Simulation summary

LDA run on BaZrGe2 [Pmn2_1, no. 31] finished: longest Ge–neighbour distance in the first coordination sphere = 3.221 Å
GGA-PBE run on Pb2LaTaO6 [P4/mmm, no. 123] (remark: doubtful: the gap is so narrow that the bands may be crossed or inverted) finished: theoretical VBM–CBM gap = 0.1 eV
GGA-PBEsol run on Fe2Co2PtNi [Amm2, no. 38], under biaxial strain of -1.2% in the (010) plane finished: V/N = 11 Å^3/atom
LAK run on Ge2SSe [R-3m, no. 166] (remark: doubtful: it includes the strain energy of another functional's geometry) finished: formation energy per atom = 0.0 eV/atom
GGA-PBE run on alpha-tin, 0.5 GPa finished: D(E) averaged from about 0.2 eV below to about 0.2 eV above E_F = 0.073 states/eV per atom
GGA-PBE run on HfNb3S4O4 [Cmmm, no. 65] finished: formation energy per atom = -1.8 eV/atom
GGA-PBEsol run on NbMoO4 [C2/m, no. 12], under biaxial strain of -1.2% in the (010) plane finished: D(E) averaged from about 0.4 eV below to about 0.4 eV above E_F = 0.277 states/eV per atom, elastic strain energy = 5.675 meV per atom, average of the two in-plane principal stresses (tension taken as positive) = -6.368 GPa
GGA-PBE run on SnGeSi2O8 [C2/m, no. 12] finished: V/N = 10 Å^3/atom